NaSbTe2 [R-3m]
functional: DFT (r2SCAN)
net magnetic moment: 0.00 μB/atom

Co2(AsO4)Cl [P21/m]
functional: DFT (PBEsol)
net magnetic moment: 0.00 μB/atom

Ba₂SnSe₃F₂ [No. 62]
functional: r²SCAN+rVV10
net magnetic moment: 0.00 μB/atom

MgMo3S4 [P-1]
functional: DFT (r2SCAN)
net magnetic moment: 0.00 μB/atom

pyrite-type magnesium ditelluride [No. 205]
functional: DFT (r2SCAN)
net magnetic moment: 0.00 μB/atom

VSb₄O₁₂ [No. 1]
functional: r²SCAN+U
remark: the magnetic order is undecided
net magnetic moment: 0.06 μB/atom

WTeSe [No. 12]
functional: r²SCAN+rVV10
net magnetic moment: 0.00 μB/atom

La₂Al₁₇ [No. 166]
functional: DFT (r2SCAN)
net magnetic moment: 0.00 μB/atom